Simulation summary

PET-OMat-S (machine-learned potential) run on monoclinic Sc6S5 (C2/m) finished: bulk elastic modulus = 85 GPa